Calculated properties

r2SCAN+U run on CdFeF6 in P-31c finished: net magnetic moment = 0.50 μB per atom
r2SCAN+U+rVV10 run on K3CrF6 in Fm-3m finished: formation energy = -3.10 eV per atom [lab value: K3CrF6 (phase not stated): formation enthalpy = -2977 kJ/mol]
DFT (r2SCAN) run on La3Ir2 in R-3 finished: density = 9.97 g/cm³, energy above competing phases = 12 meV/atom, cohesive energy = 5.94 eV/atom, states at Fermi level = 0.79 per eV per atom
DFT (r2SCAN) run on ordered CrW0.5Mo0.5O4 in P2 (remark: the magnetic order is undecided) finished: largest atomic moment = 2.45 μB, magnetisation = 0.00 T, lead of parallel spins over the best other order = -1 meV per magnetic atom